- monoclinic TiAl₄O₈ [C2/m], Pb_Al center (4-fold site), substituted fraction x = 1/12: SCAN+rVV10 net spin moment of the cell 1 μB, largest spin moment on one atom 0.243 μB
- tetragonal Mg₃BN₃ [P4/mmm], Mn_Mg center (5-fold site), substituted fraction x = 1/24: PBEsol+U net spin moment of the cell 5.001 μB, largest spin moment on one atom 4.398 μB
- tetragonal Mg₂SrN₂ [P4mm], Si_N center (site 2 of 2), substituted fraction x = 1/16: DFT (r2SCAN) net spin moment of the cell 0.999 μB, largest spin moment on one atom 0.185 μB
- cubic AlCoMn₂ [F4̄3m], As_Co center, substituted fraction x = 1/8: DFT-PBEsol (remark: doubtful) net spin moment of the cell 16 μB, largest spin moment on one atom 2.478 μB